Computed values

bilayer of α-In2Se3-type Ga2S3 (fourfold side down) in AbBcA CaAbC stacking, sites lettered from the bottom, anions in capitals; HSE06-D3(BJ) on r2SCAN+rVV10 geometries (remark: not checked against measurements; sensitive to the layer spacing, which this method didn't relax); energy relative to AbBcA BcCaB stacking: 4.26 meV per unit cell